Gd-site Ce in BiGd₂O₂ (I4/mmm, no. 139) (10% Ce) was studied in DFT-PBEsol, where its unit cell dimension a equals 3.883 Å, its lattice constant c equals 13.32 Å, its ⟨dNN⟩ (dopant site, 4-fold coordination) equals 2.245 Å and its per-atom volume change ΔV/V0 equals -0.667 %.
Cl₂F₂Tc (Cmmm, no. 65) was studied in r2SCAN+rVV10, where its unit cell dimension a equals 6.787 Å, its unit cell dimension b equals 7.234 Å and its lattice constant c equals 3.558 Å.
Si-site Ge (5-fold site) in Au₄Si₃Sr₂Zn (C222, no. 21) (1 in 9) was studied in DFT (r2SCAN), where its unit cell dimension a equals 6.252 Å, its unit cell dimension b equals 6.284 Å, its lattice constant c equals 10.30 Å, its ⟨dNN⟩ (dopant site, 5-fold coordination) equals 2.681 Å and its per-atom volume change ΔV/V0 equals 0.697 %.
Within r2SCAN+D3(BJ), In-site Au in Bi2Te3-type diindium tritelluride (R3̄m, no. 166) (25% Au) is found to have a unit cell dimension a of 4.234 Å, a lattice constant c of 28.19 Å, a ⟨dNN⟩ (dopant site, 6-fold coordination) of 2.852 Å and a per-atom volume change ΔV/V0 of -5.405 %.
Pb substituting for Si (site 2 of 3) in breyite (CaSiO3) (P-1) (1 in 6) was studied in hybrid DFT (HSE06), where its unit cell dimension a equals 6.858 Å, its unit cell dimension b equals 6.838 Å, its lattice constant c equals 9.385 Å, its ⟨dNN⟩ (dopant site, 4-fold coordination) equals 2.037 Å and its per-atom volume change ΔV/V0 equals 4.375 %.
Within DFT (r2SCAN), NO₃Sc₃ (P2₁/m, no. 11) is found to have a unit cell dimension a of 5.951 Å, a unit cell dimension b of 3.143 Å and a lattice constant c of 8.727 Å.
Within DFT (r2SCAN), Cs2RuCl5Br (I4mm) is found to have a unit cell dimension a of 7.362 Å and a lattice constant c of 10.28 Å.
Bi-site Sn in Bi₂Hf₆V (P31m, no. 157) (1 in 6) was studied in DFT (r2SCAN), where its unit cell dimension a equals 7.785 Å, its lattice constant c equals 3.760 Å, its ⟨dNN⟩ (dopant site, 9-fold coordination) equals 3.020 Å and its per-atom volume change ΔV/V0 equals -0.429 %.
Within DFT (r2SCAN), P substituting for Te (site 1 of 4) in MgBeCd2Te4 (P1) (1 in 16) is found to have a unit cell dimension a of 4.360 Å, a unit cell dimension b of 7.715 Å, a lattice constant c of 7.708 Å, an average distance from the dopant site to its nearest neighbor of 2.124 Å and a per-atom volume change ΔV/V0 of -2.418 %.
Within DFT (r2SCAN), MgNiO₃ (R3̄, no. 148) is found to have a unit cell dimension a of 4.883 Å, a lattice constant c of 13.49 Å, a crystallographic density Dx of 4.687 g/cm^3, a ⟨dNN⟩ of 1.888 Å and an average distance from Ni to its 6 nearest neighbors of 1.872 Å.
Within DFT (r2SCAN), Zn substituting for In in In2GaAsSb2 (I-4m2) (1 in 10) is found to have a unit cell dimension a of 4.387 Å, a lattice constant c of 18.83 Å, a ⟨dNN⟩ (dopant site, 4-fold coordination) of 2.566 Å and a per-atom volume change ΔV/V0 of -2.176 %.
Lu-site Cd in fergusonite lutetium orthotantalate (C2/c, no. 15) (1 in 4) was studied in DFT (r2SCAN), where its unit cell dimension a equals 6.976 Å, its unit cell dimension b equals 10.87 Å, its lattice constant c equals 5.043 Å, its ⟨dNN⟩ (dopant site, 8-fold coordination) equals 2.399 Å and its per-atom volume change ΔV/V0 equals 0.921 %.